DFT results

compound  space group  case  method  computed energy gap [eV]  experiment
Sc₄AsN₃  Cm  in the In₄AsN₃ lattice  DFT (LDA)  0.50  -
Rb5LiS6  Amm2  -  PBE+D3(BJ)  1.42  -
double perovskite Sr₂CuWO₆  -  under uniaxial strain of +1.5% in the [100] direction  DFT-PBE  0.00  -
BaPbTi₂O₆  P4/mmm  in the BaPbSn₂O₆ lattice  r2SCAN+rVV10  2.02  -
wurtzite-derived ZnSiN₂  -  biaxially strained by -1% in the (010) plane  HSE06@PBE  4.75  -
PbZnSe2  P3m1  -  HSE06@PBE  1.07  -
TaV₂CN₂  P3m1  in the TaNb₂CN₂ lattice  DFT (LDA)  0.00  -
NiMn  P4/mmm  -  DFT-PBEsol  0.00  NiMn (L1_0, P4/mmm): band gap = 0 eV (a metal, no gap)